Compound  Symmetry  Case  Theory  Result
BaSrZr2O6  Amm2  +1.2% biaxial strain in the (001) plane  GGA-PBEsol  longest Zr bond length in the first coordination shell 2.126 Å; strain perpendicular to the (001) plane -0.920 %
N2 O1 Zr2  #11  +1.5% biaxial strain in the (001) plane  GGA-PBE  longest Zr bond length in the first coordination shell 2.397 Å; strain perpendicular to the (001) plane -1.179 %
ZrWC2  Pmm2  -3% uniaxial strain along [001]  r²SCAN  longest Zr bond length in the first coordination shell 2.410 Å; mean ε$_{trans}$ 0.691 %
Ni4HfZrSi4  Cmmm  -0.5% uniaxial strain along [010]  GGA-PBEsol  longest Zr bond length in the first coordination shell 3.034 Å; mean ε$_{trans}$ 0.199 %
C1 N3 Zr4  #65  -1% uniaxial strain along [001]  GGA-PBE  longest Zr bond length in the first coordination shell 2.336 Å; mean ε$_{trans}$ 0.247 %
Ge1 O4 Zr1  #11  -1% uniaxial strain along [010]  GGA-PBE  longest Zr bond length in the first coordination shell 2.235 Å; mean ε$_{trans}$ 0.063 %
ZrNb$_3$ intermetallic  #65  -  GGA-PBEsol  longest Zr bond length in the first coordination shell 3.441 Å
ordered Zr$_{0.6}$Ti$_{0.4}$N  #12  -1.5% biaxial strain in the (100) plane  GGA-PBE  longest Zr bond length in the first coordination shell 2.305 Å; strain perpendicular to the (100) plane 0.907 %
ordered Co$_2$Hf$_{0.5}$Zr$_{0.5}$Si$_2$  #12  +2% biaxial strain in the (010) plane  r²SCAN  longest Zr bond length in the first coordination shell 3.115 Å; strain perpendicular to the (010) plane -1.467 %
Ge1 Pt3 Si3 Zr1  #6  +2% biaxial strain in the (001) plane  GGA-PBEsol  longest Zr bond length in the first coordination shell 3.370 Å; strain perpendicular to the (001) plane -2.618 %
ordered Zr$_{0.5}$Ti$_{0.5}$O$_2$  #11  at 15 GPa  GGA-PBEsol  longest Zr bond length in the first coordination shell 2.204 Å; dilatation ΔV/V -12.66 %
polar orthorhombic zirconia  -  -0.5% biaxial strain in the (001) plane  GGA-PBEsol  longest Zr bond length in the first coordination shell 2.243 Å; strain perpendicular to the (001) plane 0.347 %
CaZrMn$_2$Co$_2$ intermetallic  #44  +1% biaxial strain in the (001) plane  GGA-PBEsol  longest Zr bond length in the first coordination shell 3.091 Å; strain perpendicular to the (001) plane -1.069 %
Ge3 N8 Zr3  #5  -0.5% biaxial strain in the (100) plane  r²SCAN  longest Zr bond length in the first coordination shell 2.188 Å; strain perpendicular to the (100) plane 0.688 %
ordered Hf$_{0.5}$Zr$_{1.5}$CN  #8  +1.5% biaxial strain in the (100) plane  GGA-PBE  longest Zr bond length in the first coordination shell 2.372 Å; strain perpendicular to the (100) plane -0.890 %
ordered Hf$_{0.5}$Zr$_{0.5}$O$_2$  #7  +0.75% biaxial strain in the (010) plane  GGA-PBE  longest Zr bond length in the first coordination shell 2.306 Å; strain perpendicular to the (010) plane -0.500 %